Calculated properties

Sc2AlN3 (C2/m) by M06-HF => computed band gap 6.95 eV
NbZn6Sn (P4/mmm) by r²SCAN => formation enthalpy 0.05 eV/atom
WC-type ZrTe, +1.5% uniaxial strain along [11-20], other dimensions held by r²SCAN => avg. NN distance rNN 2.935 Å, smallest first-neighbour distance of zirconium 2.935 Å, maximum first-shell bond length around zirconium 2.942 Å
La3Y3Zn3Mg2Al (Imm2) by PBEsol => formation enthalpy -0.22 eV/atom
Hf2SnS2Se4 (P3m1), +3% biaxial strain in the (0001) plane, other dimensions held by PET-OMAD-S+D3(BJ) (machine-learned potential) => lowest q = 0 optical phonon frequency ν_opt (minus sign if imaginary) 20.95 1/cm
HfRh2Ga (I4/mmm) by r²SCAN => mean atomic volume 15.3 Å3/atom
TlVF6 (R-3m) by HSE06 (remark: doubtful) => hole conductivity effective mass (directional harmonic mean) 1.497 m_e
L12 VPd3, +2.25% uniaxial strain along [111] by MEAM (force field) (remark: not the ground state; without LO-TO splitting) => highest optical phonon frequency at Γ 259 1/cm
GeBi2Te4 (R-3m), +1.5% uniaxial strain along [1-100], other dimensions held by r2SCAN+rVV10 => strain energy 1.723 meV per atom, stress along the uniaxial loading direction (positive for tension) 1.119 GPa
Y2AsTe (R-3m) by PBEsol => ΘD (elastic) 304.4 K
BaAgBi (P6_3/mmc) by HSE06 => lowest q = 0 optical phonon frequency ν_opt (minus sign if imaginary) 40.00 1/cm
wurtzite BAs by PBEsol => average ε∞ 9.714, zero-frequency electronic refractive index (directional average) 3.117 [experiment: BAs (zincblende, F-43m): refractive index 3.29 (298 K)]